r2SCAN predicts that ZnNa2PH (P2_1/m, no. 11) has an energy offset between the first and second valence bands of 0.25 eV.

r2SCAN+rVV10 predicts that SbAs3 (R-3m, no. 166) has a theoretical SOC-corrected band gap of 0.00 eV.